Eu4Bi3 [I-43d]
functional: r²SCAN+rVV10
absolute local spin moment on Eu including SOC: 6.80 μ_B

Ca2CuWO6 [P21/c]
functional: r²SCAN+U
absolute local spin moment on Cu including SOC: 0.73 μ_B

GdNpPO [Pmc21]
functional: r2SCAN
absolute local spin moment on Gd including SOC: 6.85 μ_B
absolute local spin moment on Np including SOC: 3.14 μ_B

Y8ZnGe3Te4 [R-3m]
functional: r²SCAN+rVV10
absolute local spin moment on Zn including SOC: 0.29 μ_B

CuPuF6 [P-1]
functional: r²SCAN+U
absolute local spin moment on Cu including SOC: 0.79 μ_B
absolute local spin moment on Pu including SOC: 3.32 μ_B

Y6Al2Bi [Immm]
functional: r2SCAN
absolute local spin moment on Y including SOC: 0.23 μ_B

CoRuRh2Ir4 [P2/m]
functional: r2SCAN
absolute local spin moment on Co including SOC: 1.90 μ_B

Cu3Zn3Te2O12 [I213]
functional: r²SCAN+U
absolute local spin moment on Cu including SOC: 0.72 μ_B

ScZrFeIr [F-43m]
functional: r2SCAN
absolute local spin moment on Fe including SOC: 1.59 μ_B

Tl2PuI4Br2 [P-1]
functional: r²SCAN+U
absolute local spin moment on Pu including SOC: 3.99 μ_B

Ra2MnMoO6 [Fm-3m]
functional: r²SCAN+U
absolute local spin moment on Mn including SOC: 4.27 μ_B

NiHf3S6 [R-3]
functional: r2SCAN
absolute local spin moment on Ni including SOC: 0.71 μ_B